First-principles data

At the LAK on r²SCAN geometries level, an H atom (of a hydroxyl; nearest O at 0.975 and 2.17 Å; its O has Zn at 2.11 Å (which has 4 O), In at 2.28 Å (6 O), In at 2.37 Å (6 O)) at interstitial H (charge +1; as a hydroxyl; nearest metals Zn at 2.5 Å, Zn at 2.5 Å, In at 2.8 Å, In at 2.8 Å and Ga at 2.9 Å) in amorphous InGaZnO4 of low density (5.24 g/cm³) (remark: such values missed their lab check, which had only other elements; a learned potential made the glass; includes a lasting rearrangement of the glass) shows a ²H quadrupole coupling constant C_Q of 0.271 MHz and a η (EFG) of 0.02.